With HSE06@PBE, we obtain for Cs2AgYCl6 [Fm-3m] (ε_biax = +2% in the (001) plane) a theoretical electronic band gap of 5.29 eV.